Computed values

| Formula | Case | Theory | Remark | Enthalpy minus the summed enthalpies of the isolated reactants, all at 298 K [kJ mol⁻¹] |
|---|---|---|---|---|
| intermediate in the gas-phase ligand-exchange reaction Hf(CH3)Cl3 + Al(CH3)3 → Hf(CH3)2Cl2 + Al(CH3)2Cl | total spin 0, having both the existing and the new bonds | PBE0-D3(BJ)//ωB97X-D3(BJ) | not checked against measurements | -62.1 |
| an intermediate of the gas-phase oxygen transfer Ru(CO)3 + N2O → RuO(CO)3 + N2 | singlet, in which the incoming O or N is bound to a CO's carbon, off the path | PW6B95-D3(BJ)//ωB97X-D3(BJ) | not checked against measurements | -347.5 |
| the reactant complex of the gas-phase protolysis In(CH3)3 + CH3C(O)OH → In(CH3C(O)O)(CH3)2 + CH4 | singlet | r2SCAN-D4//ωB97X-D3(BJ) | not checked against measurements | -57.7 |
| reactant complex of the gas-phase oxidative addition MoHCp(CO)2 + H2O → MoH2Cp(OH)(CO)2 | spin multiplicity 1 | PW6B95-D3(BJ)//ωB97X-D3(BJ) | not checked against measurements | -76.6 |